First-principles data

Q: What does r2SCAN+rVV10 give for CaF2 (111) with a SnS (100) overlayer?
A: The ideal work of separation (W_sep) is 0.258 J/m2, the shortest interatomic distance across the interface is 2.84 Å and the interface dipole is 0.127 eV.

Q: What does r2SCAN+rVV10 give for LuMg (100) with a WP2 (010) overlayer?
A: The ideal work of separation (W_sep) is 4.11 J/m2, the shortest interatomic distance across the interface is 2.46 Å and the Φ(WP2) − Φ(LuMg) is 1.76 eV.

Task: estimate the r2SCAN+rVV10 result for V3B2 (110) with a Li (110) overlayer, lattice match 4.
Answer: ideal work of separation (W_sep) 2.68 J/m2, shortest interatomic distance across the interface 2.21 Å and Φ(Li) − Φ(V3B2) -2.09 eV

Task: estimate the r2SCAN+rVV10 with HSE06 band edges result for a film of trigonal GeO2 (10-10) on Ba3MgNb2O9 (0001).
Answer: barrier height for holes going from GeO2 to Ba3MgNb2O9 -0.747 eV and barrier height for electrons going from Ba3MgNb2O9 to GeO2 0.427 eV

Task: estimate the r2SCAN+rVV10 with HSE06 band edges result for a Cu3Au (111) contact to 1L-HfS2 (remark: this method failed a lab check: a barrier's change between two contacts, against spectra).
Answer: φBn 0.277 eV and φBp 1.78 eV

Task: estimate the r2SCAN+rVV10 result for Sr3Sn2O7 (100) with a Cu3TaTe4 (100) overlayer.
Answer: ideal work of separation (W_sep) 0.859 J/m2, shortest interatomic distance across the interface 1.85 Å and interface dipole 0.875 eV

Task: estimate the r2SCAN+rVV10 result for MgO (100) with a NbB2 (10-11) overlayer (remark: this method failed a lab check: work of separation).
Answer: ideal work of separation (W_sep) 0.991 J/m2

Task: estimate the r2SCAN with HSE06 band edges result for the V3Sc/amorphous Al2O3 interface (remark: a learned potential made the glass; doubtful).
Answer: φBp 4.84 eV

Task: estimate the r2SCAN+rVV10 result for Si3Ge (210) [diamond structure (310)] with a SrS (100) overlayer.
Answer: ideal work of separation (W_sep) 0.633 J/m2, shortest interatomic distance across the interface 2.29 Å and interface dipole -1.86 eV

Q: What does r2SCAN+rVV10 give for FeCo (110) with a SrMg (110) overlayer?
A: The ideal work of separation (W_sep) is 2.41 J/m2, the shortest interatomic distance across the interface is 2.69 Å and the Φ(SrMg) − Φ(FeCo) is -2.07 eV.

Task: estimate the r2SCAN+rVV10 with HSE06 band edges result for the V2AlC (0001)/Ba2SnO4 (001) interface (remark: this method failed a lab check: a barrier's change between two metals on one substrate).
Answer: φBn 0.481 eV and φBp 3.94 eV

Q: What does r2SCAN+rVV10 with HSE06 band edges give for a film of Rb2CaH4 (001) on SiO2 (001) (I-42d)?
A: The barrier height for holes going from Rb2CaH4 to SiO2 is 5.20 eV and the barrier height for electrons going from SiO2 to Rb2CaH4 is 1.80 eV.